r2SCANh+SOC gives HgIn4P4Te [R3m, No. 160] a computed energy band gap of 0.26 eV.

GW (G0W0 from HSE06) gives BGaP2 [P-4m2, No. 115] (cell parameters taken from GaBAs2) a computed energy band gap of 1.86 eV.

MACE-MPA-0 (machine-learned potential) gives CoPd2Zn [P4mm, No. 99] a cell volume per atom of 13.9 Å³/atom.

mBEEF predicts that As8Pb3SiZn4 [C2, No. 5] (remark: doubtful: it includes the strain energy of another functional's geometry) has an enthalpy of formation of -0.12 eV/atom.